Computed values

According to r2SCAN with spin–orbit coupling, TiHfSr2O6 (Fm-3m) has a conduction spin splitting coefficient α of 0.00 eV Å. According to r2SCAN+rVV10, Tl2LiNaCl8 (I-4) has a distance to the next valence band of 0.00 eV. According to r2SCAN+U+rVV10 shifted to the HSE06 gap, C2H7FeO8P (P2_1/c) has a refractive index at 589 nm (at 29° from a) of 1.60, a refractive index at 589 nm (along b) of 1.71 and a refractive index at 589 nm (at 47° from c) of 1.74. At the r²SCAN level, PbAl3Ga2Ba5 (P-6m2) shows a mean Bader basin volume (Ba) of 30.6 Å³, a mean Bader basin volume (Ga) of 34.8 Å³, a mean Bader basin volume (Al) of 22.5 Å³ and a mean Bader basin volume (Pb) of 59.7 Å³. According to r²SCAN, Fe17Sm2N3 (R-3m) has a formation energy of -0.3 eV/atom. At the r2SCAN+rVV10 level, RhSrSb2 (Cmcm) shows an elastic constant (C11) of 90.5 GPa, an elastic constant (C12) of 48.6 GPa, an elastic constant (C13) of 52.8 GPa, an elastic constant (C22) of 118 GPa, an elastic constant (C23) of 66.8 GPa and an elastic constant (C33) of 115 GPa. According to r²SCAN, Cu8Au2Si (C2/m) has a volume of 13 Å³/atom. According to r²SCAN, Mg4NiIn (Immm) has a reflectance (450 nm) of 74 %, a reflectance (550 nm) of 73 %, a reflectance (633 nm) of 74 % and a reflectance (650 nm) of 74 %. At the r²SCAN level, Ru2FeGa (Fm-3m) shows a reflectance (450 nm) of 62 %, a reflectance (550 nm) of 58 %, a reflectance (633 nm) of 62 % and a reflectance (650 nm) of 62 %. At the r²SCAN level, Ba2PtAu (Fm-3m) shows a mean Bader charge (Ba) of 1.24 e, a mean Bader charge (Pt) of -1.44 e and a mean Bader charge (Au) of -1.04 e. At the r2SCAN+U level, VTa2Ba3O9 (P-3m1) shows a distance to the next valence band of its spin of 0.09 eV. At the r2SCAN+U+rVV10 shifted to the HSE06 gap level, Fe2I5Br (P1) shows a refractive index at long wavelengths of 2.27, an electronic permittivity of 5.14, a refractive index at 589 nm of 2.89, a birefringence at long wavelengths of 0.173, a birefringence at 589 nm of 0.627 and an onset of direct absorption at 1 per μm of 2.11 eV.